Calculated properties

the reaction HCOOH* → HCO* + OH* on Mo(321) precovered with 1.2 PhEt per nm², 1.67 nm² cell, PhEt: ethylbenzene by optB88-vdW//rev-vdW-DF2 (remark: the same calculation in rev-vdW-DF2 missed its lab check on clean surfaces' barriers; the clean surface's cell may differ in width) => ΔETS relative to the clean surface (gas-phase reference for both) -0.10 eV